MS-B86bl predicts that ordered In0.5Ga0.25Al0.25N [P-42m] has a volume of 13 A^3/atom.
optB88-vdW gives LaYCo [Immm] a calculated band gap of 0.0 eV.
MACE-MPA-0 (machine-learned potential) predicts that KSeO2F [P21/m] (+0.8% uniaxial strain along [100]) has a volume of 21 A^3/atom.
GGA-PBEsol gives ZnIn2SnSb4 [I-42m] an elastic stiffness c44 of 28.68 GPa, an isotropic Poisson ratio (VRH) of 0.290, a vL (polycrystal) of 3.605 km/s, a S-wave velocity of the polycrystalline material of 1.960 km/s and a ΘD (elastic) of 203.4 K.
r²SCAN predicts that InAsO4 [C2221] has a direction-averaged optical dielectric constant of 3.153 and a static refractive index n(0) averaged over directions of 1.776.
TASK gives GdOF [P4/nmm] a largest local spin magnetic moment μ_spin of 6.756 μB.
PET-OMat-S (machine-learned potential) predicts that MgAg2SnS4 [P-42m] has an elastic stiffness c44 of 21.99 GPa, an isotropic Poisson ratio (VRH) of 0.357, a vL (polycrystal) of 4.196 km/s, a S-wave velocity of the polycrystalline material of 1.978 km/s and a ΘD (elastic) of 228.5 K.
WC predicts that MoTaW4 [Cmmm] (remark: doubtful: it includes the strain energy of another functional's geometry) has a ΔHf of -0.1 eV/atom.